{"formula": "CsTl2BiF6", "sg": "R3", "xc": "PET-MAD-S 1.6 (machine-learned potential)", "formation energy per atom [eV atom⁻¹]": -2.41}
{"formula": "ordered Cs0.75K0.25LiO", "sg": "P1", "xc": "DFT (r2SCAN)", "average volume per atom [Å³ per atom]": 25.0}
{"formula": "SnBi4S7", "sg": "P-3m1", "xc": "r²SCAN+rVV10", "average volume per atom [Å³ per atom]": 25.8}
{"formula": "SnGeSi", "sg": "P3m1", "xc": "v2-sregTM", "density of states N(E) averaged over approximately EF ± 0.2 eV [states/eV per atom]": 0.028}
{"formula": "SnGeCO6", "sg": "P312", "xc": "GW (G0W0 from PBEsol)", "theoretical minimum vertical band gap [eV]": 2.883}
{"formula": "Ga4AlBN6", "sg": "R3", "xc": "DFT (r2SCAN)", "lowest q = 0 optical phonon frequency ν_opt (minus sign if imaginary) [cm⁻¹]": 165.7}
{"formula": "TiTaNb", "sg": "P3m1", "xc": "DFT (r2SCAN)", "density of states N(E) averaged over approximately EF ± 0.2 eV [states/eV per atom]": 1.387, "⟨vF⟩ [10⁵ m/s]": 3.054, "directionally averaged bare plasma frequency [eV]": 5.301, "ab-plane unscreened plasma frequency [eV]": 4.797, "ħω_p,c [eV]": 6.186, "direction-averaged ρλ [10⁻¹⁶ Ω m²]": 7.077}
{"formula": "Y2PtCuAl4", "sg": "Amm2", "xc": "r²SCAN+SOC", "density of states N(E) averaged over approximately EF ± 0.2 eV [states/eV per atom]": 0.247}
{"formula": "Ag2CuSn", "sg": "P2/m", "case": "cell parameters taken from Ag2CuAl", "xc": "BEEF-vdW", "density of states N(E) averaged over approximately EF ± 0.2 eV [states/eV per atom]": 0.306, "⟨vF⟩ [10⁵ m/s]": 10.01}
{"formula": "SrPt2GeAl", "sg": "I-4m2", "xc": "DFT (PBEsol)", "(ρλ)_ab [10⁻¹⁶ Ω m²]": 8.943, "ρ × λ parallel to the c axis [10⁻¹⁶ Ω m²]": 30.11, "νH": 0.370, "longitudinal acoustic velocity (polycrystalline average) [km s⁻¹]": 3.867, "vt (polycrystal) [km s⁻¹]": 1.757, "Debye characteristic temperature from elastic data [K]": 218.7}
{"formula": "In2Al5Sb7", "sg": "R3m", "xc": "DFT (r2SCAN)", "CBM effective mass [m_0]": 0.19}
{"formula": "BeHgSn2As4", "sg": "I-42m", "xc": "ωB97X", "average volume per atom [Å³ per atom]": 25.0}